First-principles data

amorphous SiO2 with 4.1 Si-CH3 per nm², reaction MoOCl4 → MoOCl3* + Cl* (opening one of the surface's Si-O bonds), 1.45 nm² cell, gas at 10 Pa / transition-state theory on optB88-vdW//r2SCAN+rVV10 (remark: r2SCAN+rVV10 missed its lab check on sticking probabilities; a higher saddle may lie on the way; may include the release of crowding strain; one patch of a glass that a learned potential made; the product can fall back, so it assumes a further step that takes 1 s; the slab may have a lower form; with estimated vibrations) / common logarithm of the net per-site reaction rate in s⁻¹ at 150 °C, competition from other reactions ignored: -17.6 / common logarithm of the net per-site reaction rate in s⁻¹ at 250 °C, competition from other reactions ignored: -16.8 / common logarithm of the net per-site reaction rate in s⁻¹ at 350 °C, competition from other reactions ignored: -16.2 / common logarithm of the net per-site reaction rate in s⁻¹ at 450 °C, competition from other reactions ignored: -15.8